Calculated properties

Compound	Symmetry	Method	Result
LiNbO3-type zinc metagermanate	-	r2SCAN	density 6.52 g/cc; E_hull (compound itself excluded from the hull) 81 meV per atom; E_coh 4.47 eV atom⁻¹
CaIr	I41/amd, No. 141	r2SCAN	density 7.96 g/cc; E_hull (compound itself excluded from the hull) 70 meV per atom; E_coh 4.99 eV atom⁻¹; total DOS at the Fermi energy 0.30 per eV per atom
RbKSc18Zr8O4	Pmm2	r2SCAN	density 4.09 g/cc; E_hull (compound itself excluded from the hull) 99 meV per atom; E_coh 4.80 eV atom⁻¹; total DOS at the Fermi energy 0.64 per eV per atom
La31InO32Se8S16	Cmm2, No. 35	r2SCAN	density 5.62 g/cc; E_hull (compound itself excluded from the hull) 16 meV per atom; E_coh 6.29 eV atom⁻¹
Ba2MgO2I2	I4/mmm, No. 139	r2SCAN	density 5.20 g/cc; E_coh 4.46 eV atom⁻¹
ScGaO3	P63/mmc, No. 194	r2SCAN	density 4.91 g/cc; E_hull (compound itself excluded from the hull) 14 meV per atom; E_coh 6.04 eV atom⁻¹
SrAl3	P63/mmc, No. 194	r2SCAN	density 3.19 g/cc; E_hull (compound itself excluded from the hull) 43 meV per atom; E_coh 3.37 eV atom⁻¹; total DOS at the Fermi energy 0.42 per eV per atom
Cu16CdGa15Se16S15At	P1, No. 1	PBEsol	density 5.28 g/cc; E_hull (compound itself excluded from the hull) 28 meV per atom